MoMgCsF6 (Imma) was studied in r2SCAN+U, where its electron density of states mass equals 1.5 m_e, its effective density of conduction states at 300 K equals 4.4e+19 per cm³, its distance to the next conduction band of its spin equals 0.65 eV, its distance to the conduction bottom of the other spin equals 0.24 eV, its hole mass equals 4.3 m_e and its hole density of states mass equals 4.6 m_e.
Within r2SCAN meta-GGA, Sn4Ag3Sr2Ge (P-4m2) is found to have a field gradient Vzz (Sr) of -1.86 ×10²¹ V/m², a field gradient's asymmetry (Sr) of 0.89, a quadrupole coupling size (Sr) of 13.7 MHz, a highest NQR line (Sr) of 2.13 MHz, a field gradient Vzz (Ge) of -7.94 ×10²¹ V/m² and a field gradient's asymmetry (Ge) of 0.00.
Y6Pd2O (P21/c) was studied in r2SCAN meta-GGA, where its net magnetic moment equals 0.1 μB per atom.
Al4PdRh5 (P4/mmm) was studied in r2SCAN meta-GGA, where its mean Bader charge (Rh) equals -1.68 e, its mean Bader charge (Pd) equals -0.11 e and its mean Bader charge (Al) equals 2.12 e.